* rhombohedral SnHfO3 in R3m, -4.5% (0001) biaxial strain, out-of-plane dimension fixed: PBEsol (remark: without LO-TO splitting) maximum zone-center phonon frequency (no LO-TO splitting) 730 cm⁻¹